crystal & space group & system & functional & remark & result \\
\hline
Mn$_2$FeNiN & P4/mmm & - & r²SCAN + SOC & - & orbital magnetic moment of manganese with spins along c 0.004 μ_B; orbital magnetic moment of iron with spins along c 0.051 μ_B; m$_L$(Mn) with spins along the a direction 0.012 μ_B; m$_L$(Fe) with spins along the a direction 0.041 μ_B \\
AgBiP$_2$Se$_6$ & R$\bar{3}$ & O-for-Se substitution, Wyck. 18f, x/a = 0.0, y/b = 0.37, z/c = 0.63 & HSE06 & - & (2-/0) level relative to the valence band maximum 1.91 eV; (2-/0) level's depth below the conduction band minimum 0.14 eV \\
tetragonal NbAs (001) deposited on trigonal Ag$_2$BaS$_2$ (10$\bar{1}$1) & - & - & r²SCAN+rVV10 with HSE06 band edges & this method failed a lab check: a barrier's change between two metals on one substrate & n-SBH 1.30 eV; p-SBH 0.69 eV \\
MgS (magnesium sulphide) & R3m & electrons & r²SCAN + SOC & - & (S²σ/τ)_max at T = 300 K 3.9 ×10¹⁰ W/(m K² s) \\
TiCrB$_4$ & P6/mmm & - & r²SCAN + SOC & - & orbital magnetic moment of chromium with spins along c -0.018 μ_B; m$_L$(Cr) with spins along the a direction -0.017 μ_B \\
AuRhSe4 & P2/m & - & r2SCAN & - & gold electric field gradient (V$_{zz}$) 24.4 ×10²¹ V/m²; quadrupole asymmetry parameter for gold 0.35; modulus of the gold nuclear quadrupole coupling e²Qq/h 323 MHz; position of the highest-frequency peak in the gold NQR spectrum 165 MHz \\
YZrFe4Si4 & P4/mmm & - & r²SCAN + SOC & - & orbital magnetic moment of yttrium with spins along c 0.006 μ_B; orbital magnetic moment of zirconium with spins along c 0.008 μ_B; orbital magnetic moment of iron with spins along c 0.064 μ_B; m$_L$(Y) with spins along the a direction 0.012 μ_B; m$_L$(Zr) with spins along the a direction 0.014 μ_B; m$_L$(Fe) with spins along the a direction 0.063 μ_B \\
LaAl(BO3)2 & R-3 & electrons & HSE06 + SOC & - & (S²σ/τ)_max at T = 300 K 27 ×10¹⁰ W/(m K² s); (S²σ/τ)_max at T = 900 K 46 ×10¹⁰ W/(m K² s) \\